First-principles data

Formula & Symmetry & Theory & Remark & Result \\
\hline
CuAsSe4 & I-4 & PET-OMAD-S (machine-learned potential) & without LO-TO splitting & ω_max(Γ) 260 1/cm \\
HfSn2SiO8 & Pmmm & SevenNet-0 (machine-learned potential) & - & cell volume per atom 11.5 Å³/atom \\